DFT results

When B1 titanium(IV) carbide ([001] axis strained uniaxially by +1.5%) is calculated with PBEsol, the softest optical mode frequency at q = 0 (negative if unstable) is 503.6 cm⁻¹, the phonon-limited basal-plane resistivity at 300 K is 12.63 uOhm cm, the c-axis electron-phonon resistivity at 300 K is 13.60 uOhm cm, the λep is 0.203 and the electron MFP at 300 K is 20.73 nm. Experimentally, unstrained TiC (cubic (A1), Fm-3m) has a resistivity of 68 μΩ cm. Experimentally, unstrained TiC (cubic, Fm-3m) has a resistivity of 52.5 μΩ cm.